compound	symmetry	case	functional	remark	density of states within about 0.4 eV of the Fermi level [states/eV per atom]
Mn2Fe2Pt2CoNi	Pc	superlattice with 2/2 periodicity	GGA-PBEsol	doubtful: the average over energy may be far from the value at the Fermi level itself, and can even change the other way	1.152